Formula; Case; Method; Remark; Mean reaction energy per adsorbate for forming the adlayer from CH4(g) and H2(g), at 10.3 nm⁻² [eV]
Al3Sc(111) slab with Al/Sc termination and a CHC adsorbate layer; 1.16 nm² surface supercell; optB88-vdW//rev-vdW-DF2; "not checked against measurements; the surface itself rearranges; may be far too high, as forms that rebuild the surface were set aside"; 3.50